Within DFT-r2SCAN, the point defect V(Cu)[0] in MgCu4Sn (F-43m) (pure-element reservoirs, 24-atom supercell) is found to have a defect formation enthalpy ΔHf of 1.14 eV.
The point defect V(O)[0] (next to 1 P) in Li2TaPO6 (R3) (pure-element reservoirs, 40-atom supercell) was studied in DFT-PBE (remark: doubtful: it includes the strain energy of another functional's geometry), where its defect formation enthalpy ΔHf equals 4.93 eV.
Within DFT-PBE, the point defect V(Pb)[0] in rock-salt PbSe (Fm-3m) (32-atom simulation cell, Pb-rich chemical potentials) is found to have a defect formation enthalpy ΔHf of 2.25 eV.
Within r2SCAN+rVV10, a neutral Pb interstitial in PbBi4Te7 (P-3m1) (36-atom cell, from the pure elements) (remark: doubtful: it includes the strain energy of another functional's geometry) is found to have a defect formation enthalpy ΔHf of 1.53 eV.
Within DFT-PBEsol, the point defect Na(i)[0] in NaBaBi (P31m) (pure-element reservoirs, 27-atom supercell) (remark: doubtful) is found to have a defect formation enthalpy ΔHf of 1.31 eV.
Within DFT-r2SCAN, the point defect Ni(i)[0] in Ti6Ni16Ge7 (Fm-3m) (pure-element reservoirs, 29-atom supercell) is found to have a defect formation enthalpy ΔHf of -0.17 eV.
The point defect Li(i)[0] in GeSi9 (Cm) (30-atom simulation cell, Si-rich chemical potentials) was studied in DFT-PBE (remark: doubtful: it includes the strain energy of another functional's geometry), where its defect formation enthalpy ΔHf equals 0.34 eV.
Within WC, a neutral Zn vacancy (4-fold site) in Ni3Zn2O8 (P63mc) (26-atom cell, from the pure elements) (remark: doubtful: it includes the strain energy of another functional's geometry) is found to have a defect formation enthalpy ΔHf of 4.82 eV.
The point defect C(Si)[0] (site 2 of 4) in Si4CGe3 (R3m) (pure-element reservoirs, 32-atom supercell) was studied in PET-OMat-S (machine-learned potential), where its defect formation enthalpy ΔHf equals 1.61 eV.
Within DFT-PBEsol, the point defect H(i)[0] in cubic SrSi2 (24-atom simulation cell, Si-rich chemical potentials) (remark: doubtful) is found to have a defect formation enthalpy ΔHf of 0.23 eV.
A neutral P interstitial in Al2NP (R3m) (28-atom cell, from the pure elements) was studied in DFT-PBE, where its defect formation enthalpy ΔHf equals 1.93 eV.
A neutral H interstitial in Mg4AlNbO8 (I-4) (28-atom cell, from the pure elements) was studied in DFT-PBE, where its defect formation enthalpy ΔHf equals 1.55 eV.
Within DFT-r2SCAN, the point defect Ta(Hf)[0] in HfTa2Si6 (C222) (pure-element reservoirs, 36-atom supercell) is found to have a defect formation enthalpy ΔHf of 0.16 eV.
Within SevenNet-l3i5 (machine-learned potential), a neutral Ge vacancy in GeSiO4 (Cmmm) (under +2% of biaxial strain in the (001) plane ({001} on the underlying tetragonal axes), 24-atom cell, from the pure elements) is found to have a defect formation enthalpy ΔHf of 10.70 eV.
The point defect V(Mn)[0] in MnS (R-3m) (28-atom simulation cell, Mn-rich chemical potentials) was studied in PET-OMat-S (machine-learned potential), where its defect formation enthalpy ΔHf equals -0.01 eV.
Within optB88-vdW, a neutral C interstitial in Hf3Cu4Ge2 (P-62m) (27-atom cell, from the pure elements) (remark: doubtful: it includes the strain energy of another functional's geometry) is found to have a defect formation enthalpy ΔHf of 0.85 eV.
Within DFT-r2SCAN, the point defect V(Ti)[0] (site 1 of 2) in HfWTi2O8 (Cmm2) (pure-element reservoirs, 24-atom supercell) is found to have a defect formation enthalpy ΔHf of 4.80 eV.
Within MACE-MPA-0+D3(BJ) (machine-learned potential), the point defect Zn(Mg)[0] (site 2 of 2) in MgCdZnO3 (P3m1) (pure-element reservoirs, 36-atom supercell) is found to have a defect formation enthalpy ΔHf of 2.50 eV.
The point defect V(Al)[0] (next to 6 Al, 3 Nb and 3 Ti) in Ti3NbAl2C2 (P3m1) (pure-element reservoirs, 32-atom supercell) was studied in DFT-r2SCAN (remark: doubtful: it includes the strain energy of another functional's geometry), where its defect formation enthalpy ΔHf equals 3.30 eV.
Within DFT-PBE, a neutral F interstitial in rutile ZnF2 (P42/mnm) (24-atom cell, F-rich) is found to have a defect formation enthalpy ΔHf of 1.30 eV.
The point defect V(Y)[0] in Y3SiF5 (P-62m) (pure-element reservoirs, 27-atom supercell) was studied in DFT-PBE (remark: doubtful: it includes the strain energy of another functional's geometry), where its defect formation enthalpy ΔHf equals 2.03 eV.
The point defect Pt(V)[0] in VPt2Si3 (Pmc2_1) (pure-element reservoirs, 24-atom supercell) was studied in DFT-r2SCAN (remark: doubtful: it includes the strain energy of another functional's geometry), where its defect formation enthalpy ΔHf equals 1.01 eV.
The point defect V(O)[0] (site 5 of 6) in MgZn2O3 (P3m1) (pure-element reservoirs, 36-atom supercell) was studied in DFT-PBEsol, where its defect formation enthalpy ΔHf equals 3.85 eV.
A neutral N vacancy (site 1 of 2) in BN (P-6m2) (under -3% of biaxial strain in the (0001) plane, 36-atom cell, B-rich) was studied in rev-vdW-DF2, where its defect formation enthalpy ΔHf equals 4.30 eV.
The point defect V(Zr)[0] in D023 ZrAl3 (40-atom simulation cell, Al-rich chemical potentials) was studied in rev-vdW-DF2 (remark: doubtful: it includes the strain energy of another functional's geometry), where its defect formation enthalpy ΔHf equals 0.56 eV.
Within DFT-r2SCAN, the point defect V(O)[0] (site 7 of 7) in CaFeP2O7 (P-1) (pure-element reservoirs, 44-atom supercell) (remark: doubtful: it includes the strain energy of another functional's geometry) is found to have a defect formation enthalpy ΔHf of 4.78 eV.
Within PET-OMat-S (machine-learned potential), the point defect Br(i)[0] in cubic Rb2SnBr6 (pure-element reservoirs, 36-atom supercell) (remark: doubtful: the cell's symmetry or starting geometry may have kept it from a lower structure) is found to have a defect formation enthalpy ΔHf of 1.37 eV.
A neutral Si-on-Ge antisite (site 4 of 4) in Ge4Si (C2/m) (30-atom cell, Si-rich) was studied in MACE-MPA-0 (machine-learned potential), where its defect formation enthalpy ΔHf equals 0.02 eV.
The point defect V(O)[0] (site 3 of 4) in Ga2Al2SnO8 (C2/m) (pure-element reservoirs, 39-atom supercell) was studied in DFT-PBEsol, where its defect formation enthalpy ΔHf equals 5.76 eV.
Within DFT (LDA), the point defect S(Se)[0] (site 1 of 2) in InGa3Se2S2 (P3m1) (pure-element reservoirs, 32-atom supercell) (remark: doubtful: it includes the strain energy of another functional's geometry) is found to have a defect formation enthalpy ΔHf of -0.29 eV.
A neutral O interstitial in W2S3Se (P3m1) (36-atom cell, from the pure elements) was studied in DFT-PBE (remark: doubtful: it includes the strain energy of another functional's geometry), where its defect formation enthalpy ΔHf equals 1.24 eV.
A neutral As vacancy in zinc-blende InAs (F-43m) (32-atom cell, As-rich) was studied in MACE-MPA-0+D3(BJ) (machine-learned potential), where its defect formation enthalpy ΔHf equals 1.63 eV.